[transition-state theory on rev-vdW-DF2//r2SCAN+rVV10] H-terminated Si(001)-(2×1), reaction SiCl2(g) + H* → SiHCl2* (insertion in a surface bond) at a surface Ge atom next to Si, 2.36 nm² cell (remark: not checked against measurements): log10 of the rate of crossing the barrier in s⁻¹ (from the gas at 1 Torr, per free site, 400 °C) = 0.3, log10 of the rate of crossing the barrier in s⁻¹ (from the gas at 1 Torr, per free site, 600 °C) = 0.6, log10 of the rate of crossing the barrier in s⁻¹ (from the gas at 1 Torr, per free site, 800 °C) = 0.9, log10 of the rate of crossing the barrier in s⁻¹ (from the gas at 1 Torr, per free site, 1000 °C) = 1.1, log10 of the rate constant of crossing the barrier in s⁻¹ (from the adsorbed state, 400 °C) = 7.7, log10 of the rate constant of crossing the barrier in s⁻¹ (from the adsorbed state, 600 °C) = 8.9
[transition-state theory on HSE06-D3(BJ)//r2SCAN+rVV10] Si(110), with one H on each top Si atom, reaction Si-H* + HfCl4 → Si-HfCl3* + HCl (ligand exchange on a hydrogen-ended surface), 1.25 nm² cell (remark: not checked against measurements): log10 of the rate of crossing the barrier in s⁻¹ (from the gas at 1 Torr, per free site, 100 °C) = -18.6, log10 of the rate of crossing the barrier in s⁻¹ (from the gas at 1 Torr, per free site, 200 °C) = -14.3, log10 of the rate of crossing the barrier in s⁻¹ (from the gas at 1 Torr, per free site, 300 °C) = -11.4, log10 of the rate of crossing the barrier in s⁻¹ (from the gas at 1 Torr, per free site, 400 °C) = -9.4, log10 of the rate constant of crossing the barrier in s⁻¹ (from the adsorbed state, 100 °C) = -13.5, log10 of the rate constant of crossing the barrier in s⁻¹ (from the adsorbed state, 200 °C) = -7.9
[transition-state theory on HSE06-D3(BJ)//r2SCAN+rVV10 with a ωB97M-V cluster correction] a-SiO₂ (4.1 OH/nm²), etch step (*O)2Si(OH)2 + HF(g) → (*O)SiF(OH)2 + *OH (HF breaking the Si-O back bond; once the site has reacted with 1 H2O), at the Si that starts bonded to O at 1.61, O at 1.63, O at 1.63 and O at 1.63 Å, whose 1.63 Å bond breaks, 1.45 nm² cell (remark: r2SCAN+rVV10 missed its lab check on barriers; one patch of a glass that a learned potential made; one site of one small amorphous model; the surface is metastable, as it has a lower form): log10 of the rate of crossing the barrier in s⁻¹ (from the gas at 1 Torr, per free site, 25 °C) = -11.4, log10 of the rate of crossing the barrier in s⁻¹ (from the gas at 1 Torr, per free site, 250 °C) = -5.7, log10 of the rate of crossing the barrier in s⁻¹ (from the gas at 1 Torr, per free site, 600 °C) = -2.6, log10 of the rate constant of crossing the barrier in s⁻¹ (from the adsorbed state, 25 °C) = -10.3, log10 of the rate constant of crossing the barrier in s⁻¹ (from the adsorbed state, 250 °C) = -0.8, log10 of the rate constant of crossing the barrier in s⁻¹ (from the adsorbed state, 600 °C) = 4.2
[transition-state theory on HSE06-D3(BJ)//r2SCAN+rVV10 with a ωB97M-V cluster correction] otherwise hydrogen-terminated 4H-SiC(0001̄) surface, reaction H(g) + F* → HF(g) (abstraction by a radical) at a surface C atom, a neighbouring C bears H, 0.98 nm² cell (remark: r2SCAN+rVV10 missed its lab check on barriers): log10 of the rate of crossing the barrier in s⁻¹ (from the gas at 1 Torr, per free site, 1100 °C) = 3.3, log10 of the rate of crossing the barrier in s⁻¹ (from the gas at 1 Torr, per free site, 1350 °C) = 3.8, log10 of the rate of crossing the barrier in s⁻¹ (from the gas at 1 Torr, per free site, 1600 °C) = 4.1
[transition-state theory on rev-vdW-DF2//r2SCAN+rVV10] β-Si₃N₄(0001) bearing 6.0 NH₂ groups and 6.0 NH groups per nm², reaction N-HfCl3* + N2H4 → N-HfCl2(NHNH2)* + HCl (co-reactant's ligand exchange; following N-H* + HfCl4 → N-HfCl3* + HCl; the grafted Hf is bonded to one N and three NH2 of the surface), 1.50 nm² cell (remark: r2SCAN+rVV10 missed its lab check on barriers; a higher saddle may lie on the way; the products lie above the transition state): log10 of the rate of crossing the barrier in s⁻¹ (from the gas at 1 Torr, per free site, 100 °C) = -4.7, log10 of the rate of crossing the barrier in s⁻¹ (from the gas at 1 Torr, per free site, 200 °C) = -3.6, log10 of the rate of crossing the barrier in s⁻¹ (from the gas at 1 Torr, per free site, 300 °C) = -2.9, log10 of the rate of crossing the barrier in s⁻¹ (from the gas at 1 Torr, per free site, 400 °C) = -2.4, log10 of the rate constant of crossing the barrier in s⁻¹ (from an intermediate, 100 °C) = -0.4, log10 of the rate constant of crossing the barrier in s⁻¹ (from an intermediate, 200 °C) = 2.4
[transition-state theory on rev-vdW-DF2//r2SCAN+rVV10] H-covered Ge(111), reaction SiCl4(g) + H* → SiCl3* + HCl(g) (exchange with a surface group; the two bonds swap partners) at a surface Ge atom, 1.25 nm² cell (remark: not checked against measurements): log10 of the rate of crossing the barrier in s⁻¹ (from the gas at 1 Torr, per free site, 300 °C) = -13.4, log10 of the rate of crossing the barrier in s⁻¹ (from the gas at 1 Torr, per free site, 400 °C) = -11.0, log10 of the rate of crossing the barrier in s⁻¹ (from the gas at 1 Torr, per free site, 500 °C) = -9.2, log10 of the rate constant of crossing the barrier in s⁻¹ (from the adsorbed state, 300 °C) = -4.2, log10 of the rate constant of crossing the barrier in s⁻¹ (from the adsorbed state, 400 °C) = -1.6, log10 of the rate constant of crossing the barrier in s⁻¹ (from the adsorbed state, 500 °C) = 0.3